DFT results

Q: What does r2SCAN give for TiPt$_{4}$Zn$_{3}$ (001) (space group Pmma, No. 51)?
A: The specific surface energy is 1.4 J m-2.